AgAu7CuSn2 (space group Cm), -0.75% uniaxial strain along [100] / HSE06 / calculated E<sub>gap</sub> 0.0 eV